Computed values

TaB on H-terminated diamond(111) | r2SCAN with HSE06 band edges (remark: this method failed its lab check) | n-type barrier height 4.47 eV | p-type barrier height 0.82 eV
oP10-CrB4(001)/tetragonal CdAs2(110) | r2SCAN+rVV10 with HSE06 band edges (remark: this method failed a lab check: a barrier's change between two metals on one substrate) | n-type barrier height 0.30 eV | p-type barrier height 0.61 eV
interface between Ru(0001) and LaScO3(001) | r2SCAN+rVV10 with HSE06 band edges | n-type barrier height 2.28 eV
Mo3S4 on AlN(000-1) | r2SCAN with HSE06 band edges (remark: this method failed its lab check) | n-type barrier height 2.37 eV | p-type barrier height 3.23 eV